| compound | space group | case | method | remark | result |
|---|---|---|---|---|---|
| bare non-crystalline InGaZnO4 | - | surface Zn atom (bonded to 3 O, and to O of the adsorbate; 1.3 Å below the adsorbate-free surface's top heavy atom) beside reacted H2O2 (split into HO2 (on Zn) and H (on O)), at a coverage of 0.86/nm² | r²SCAN ΔSCF on r²SCAN+rVV10 geometries | its lab check passed, but had no case like this; one small patch, and a learned potential made the glass; other products may be lower | ΔEB(Zn 2p3/2) relative to the substrate line 0.58 eV; initial-state part of BE(Zn 2p3/2) − BE(substrate Zn 2p3/2) 0.34 eV; core-hole screening contribution to the Zn 2p3/2 BE shift relative to the substrate signal 0.24 eV |
| substrate-free HfO2 film 8 cation layers thick, cut parallel to the (110) plane of the monoclinic P21/c crystal | - | H2O uptake: 2 per 38 Å² per face | one-shot HSE06 on r²SCAN+rVV10 orbitals and geometries | the same calculation in r2SCAN+rVV10 missed its lab check | specific surface energy (mean of both faces, relative to the crystal and free H2O at 0 K) 0.18 J/m^2; adsorption energy per H2O relative to the bare film (negative if favorable) -1.576 eV |
| interstitial F at the Σ7 (321)[-111] symmetric tilt grain boundary in CsCl-type RuAl | - | GB solute coverage = 1.0 atoms nm⁻² | PBEsol | not checked against measurements | segregation energy at the most favourable site relative to the corresponding bulk RuAl site, negative if bound -2.21 eV |
| the reaction SiCl3* → SiCl2* + Cl* on Ir(111) | - | - | harmonic transition-state theory on RPBE//rev-vdW-DF2 | - | base-10 logarithm of the forward reaction rate constant in s⁻¹ at 200 °C 6.7; base-10 logarithm of the forward reaction rate constant in s⁻¹ at 300 °C 7.7; base-10 logarithm of the forward reaction rate constant in s⁻¹ at 400 °C 8.4; log10 of the site-normalized backward rate constant in s⁻¹ at unit coverages, 300 °C 5.8 |
| the gas-phase dissociative electron attachment e⁻ + SiMeF3 → SiMeF2⁻ + F | - | - | r²SCAN-D4//ωB97X-D3(BJ) | not checked against measurements | thermochemical threshold at 0 K 5.51 eV |
| extra La atom in amorphous hydrogenated SiC (SiC:H) containing 42% H | - | net charge +1, mean of the cells | r²SCAN+rVV10 on r²SCAN geometries | not checked against measurements; the glass is a bond-switching model; a lower path may be missing | activation barrier for moving 10 Å from the ground-state site 2.95 eV |
| Re3As7 | Im-3m | r2SCAN-relaxed structure | r²SCAN with spin–orbit coupling + Boltzmann transport with a constant mean free path | not checked against measurements | relative resistivity change in a transverse magnetic field (orbital effect, averaged over three axes, B times mean free path of 100 T nm) 4.8 %; relative resistivity change in a transverse magnetic field (orbital effect, averaged over three axes, B times mean free path of 1000 T nm) 150 %; longitudinal orbital MR (three-axis average, field × mean free path = 100 T nm) 2.4 %; longitudinal orbital MR (three-axis average, field × mean free path = 1000 T nm) 30 % |
| bare (110) face of tungsten | - | reaction [C3H7O]* + Hf(NMe2)4 → NMe2* + [C3H7O]Hf(NMe2)3 (Hf(NMe2)4 = tetrakis(dimethylamido)hafnium) at a full inhibitor layer of isopropanol (bound by iPrOH → C3H7O* + ½ H2; 4.0 per nm²), cell footprint 1.48 nm² | rev-vdW-DF2//r²SCAN+rVV10 | not checked against measurements; a structure isn't fully relaxed; includes a rearrangement of the surface; the top may be a constrained point on the way into the layer | TS energy relative to separated reactants 1.95 eV |